Simulation summary

When a substitutional Sb impurity at the Si site in SiGe2N4 (space group #11) (1 in 4) is calculated with PBE+D3 (remark: doubtful), the net spin magnetic moment per cell is 0.500 Bohr magnetons and the highest spin moment of any atom is 0.145 Bohr magnetons.
We ran r2SCAN+rVV10 on Ru substituting for Co in TiNbCo4 (space group F-43m) (1 in 16) (remark: doubtful) and found that its net spin magnetic moment per cell is 20.22 Bohr magnetons.
We ran PBE+D3(BJ) on a neutral S vacancy (site 3 of 4) in VW2NbS8 (space group Pmm2) (24-atom cell) (remark: doubtful) and found that its net spin magnetic moment per cell is 2.284 Bohr magnetons.
We ran GGA-PBEsol on a neutral Pb antisite on the Se site (site 2 of 3) in Pb2SeTe (space group #1) (24-atom cell) (remark: doubtful) and found that its net spin magnetic moment per cell is 0.084 Bohr magnetons.
When a substitutional F impurity at the O site (site 3 of 3) in TiSi2O6 (space group #5) (1 in 24) is calculated with DFT-LDA, the net spin magnetic moment per cell is 1 Bohr magnetons and the highest spin moment of any atom is 1.018 Bohr magnetons.
When a substitutional Si impurity at the P site (site 3 of 4) in SnGeP4O14 (space group #1) (25% Si) is calculated with GGA-PBEsol, the net spin magnetic moment per cell is 1 Bohr magnetons and the highest spin moment of any atom is 0.239 Bohr magnetons.
We ran vdW-DF-C09 on a substitutional Pd impurity at the Cr site in spinel magnesium thiochromite (12.5% Pd) and found that its net spin magnetic moment per cell is 20.09 Bohr magnetons and its highest spin moment of any atom is 2.894 Bohr magnetons.
When N substituting for O (next to 1 Ga and 3 Zn) in InGaZnO4 (space group R3m) (1 in 16) is calculated with GGA-PBEsol, the net spin magnetic moment per cell is 1 Bohr magnetons and the highest spin moment of any atom is 0.197 Bohr magnetons.
We ran GGA-PBE on a neutral vacancy on the Si sublattice (site 10 of 13) in GeSi13 (space group #160) (42-atom cell) (remark: doubtful) and found that its net spin magnetic moment per cell is 0.117 Bohr magnetons and its highest spin moment of any atom is 0.013 Bohr magnetons.
When a substitutional Cu impurity at the Cd site in monoclinic H2CdO2 (1 in 6) is calculated with GGA-PBEsol, the net spin magnetic moment per cell is 1 Bohr magnetons and the highest spin moment of any atom is 0.601 Bohr magnetons.
When a substitutional Al impurity at the Si site in GeSi2O6 (space group #5) (25% Al) is calculated with DFT-LDA, the net spin magnetic moment per cell is 1 Bohr magnetons and the highest spin moment of any atom is 0.278 Bohr magnetons.
We ran GGA-PBE on Cu substituting for Co in Li2CoCl4 (space group Cmmm) (1 in 4) and found that its net spin magnetic moment per cell is 10 Bohr magnetons and its highest spin moment of any atom is 2.520 Bohr magnetons.
We ran vdW-DF-C09 on a substitutional Co impurity at the Cr site in AlCrO2Cl2 (space group #25) (1 in 4) and found that its net spin magnetic moment per cell is 11 Bohr magnetons and its highest spin moment of any atom is 2.680 Bohr magnetons.
We ran GGA-PBE on a neutral vacancy on the Cs sublattice in hexagonal caesium nickel fluoride (30-atom cell) and found that its net spin magnetic moment per cell is 13 Bohr magnetons and its highest spin moment of any atom is 1.735 Bohr magnetons.
When a neutral vacancy on the O sublattice (site 4 of 4) in Ti3GeO8 (space group #10) (48-atom cell) is calculated with GGA-PBE, the net spin magnetic moment per cell is 0.000 Bohr magnetons.
We ran PBE+D3(BJ) on a substitutional In impurity at the Si site in Mg2GeSiO6 (space group #146) (1 in 4) and found that its net spin magnetic moment per cell is 1 Bohr magnetons and its highest spin moment of any atom is 0.091 Bohr magnetons.
When a neutral Cs vacancy in CsH2PO4 (space group P21/m) (32-atom cell) is calculated with r²SCAN, the net spin magnetic moment per cell is 1 Bohr magnetons.
When a substitutional La impurity at the Ba site in rhombohedral barium metatitanate (25% La) is calculated with WC (remark: doubtful), the net spin magnetic moment per cell is 0.002 Bohr magnetons and the highest spin moment of any atom is 0.001 Bohr magnetons.
When N substituting for C (site 4 of 6) in TiSiC2 (space group P3m1) (1 in 18) is calculated with HSEsol, the net spin magnetic moment per cell is 1 Bohr magnetons and the highest spin moment of any atom is 0.119 Bohr magnetons.
We ran revPBE on a substitutional Cd impurity at the Mn site (site 1 of 2) in alpha-manganomanganic oxide (1 in 12) (remark: not the ground state) and found that its net spin magnetic moment per cell is 47 Bohr magnetons and its highest spin moment of any atom is 4.535 Bohr magnetons.
When a neutral As interstitial in In3P2As (space group Pmm2) (24-atom cell) is calculated with GGA-PBEsol (remark: doubtful), the net spin magnetic moment per cell is 0.331 Bohr magnetons and the highest spin moment of any atom is 0.059 Bohr magnetons.
When Al substituting for Ti in TiSiO4 (space group F-43m) (1 in 4) is calculated with GGA-PBE (remark: doubtful), the net spin magnetic moment per cell is 0.184 Bohr magnetons and the highest spin moment of any atom is 0.015 Bohr magnetons.
When a neutral Zn vacancy in perovskite KZnF3 (space group Pm-3m) (35-atom cell) is calculated with r²SCAN, the net spin magnetic moment per cell is 2 Bohr magnetons and the highest spin moment of any atom is 0.122 Bohr magnetons.
We ran DFT-LDA on a substitutional O impurity at the Cl site (next to 1 Ca and 2 Mg) in MgCaCl4 (space group #12) (1 in 24) and found that its net spin magnetic moment per cell is 1 Bohr magnetons and its highest spin moment of any atom is 0.689 Bohr magnetons.
When a neutral Hf vacancy in monoclinic HfO2 (space group P21/c) (24-atom cell) is calculated with GGA-PBEsol, the net spin magnetic moment per cell is 4 Bohr magnetons and the highest spin moment of any atom is 0.500 Bohr magnetons.
We ran GGA-PBEsol on Pb substituting for Al (site 2 of 3) in GaAl3O6 (space group R3) (1 in 12) and found that its net spin magnetic moment per cell is 0.993 Bohr magnetons and its highest spin moment of any atom is 0.270 Bohr magnetons.
When a neutral vacancy on the Ge sublattice in cubic cobalt monogermanide (32-atom cell) is calculated with GGA-PBE (remark: doubtful: the moment doesn't fit the electron count, so bands are partly filled on this k-mesh), the net spin magnetic moment per cell is 4.8 Bohr magnetons and the highest spin moment of any atom is 0.590 Bohr magnetons.
When a neutral vacancy on the Mg sublattice (site 2 of 3) in ZnMgO2 (space group #156) (36-atom cell) is calculated with GGA-PBEsol (remark: doubtful: the moment doesn't fit the electron count, so bands are partly filled on this k-mesh), the net spin magnetic moment per cell is 1.746 Bohr magnetons and the highest spin moment of any atom is 0.294 Bohr magnetons.
We ran vdW-DF-cx on a substitutional Bi impurity at the Ca site in B1 calcium monoselenide (1 in 16) (remark: doubtful: the moment doesn't fit the electron count, so bands are partly filled on this k-mesh) and found that its net spin magnetic moment per cell is 0.721 Bohr magnetons and its highest spin moment of any atom is 0.224 Bohr magnetons.
We ran r²SCAN on a substitutional Sn impurity at the Al site (site 2 of 3) in akdalaite (HAl5O8) (1 in 10) and found that its net spin magnetic moment per cell is 0.938 Bohr magnetons.
When Sb substituting for Te in In2Ga2Se3Te (space group P3m1) (1 in 4) is calculated with PBE+D4 (remark: doubtful: the moment doesn't fit the electron count, so bands are partly filled on this k-mesh), the net spin magnetic moment per cell is 0.666 Bohr magnetons and the highest spin moment of any atom is 0.316 Bohr magnetons.
We ran r²SCAN on a substitutional Be impurity at the B site in CuBS2 (space group #122) (1 in 8) and found that its net spin magnetic moment per cell is 0.923 Bohr magnetons and its highest spin moment of any atom is 0.068 Bohr magnetons.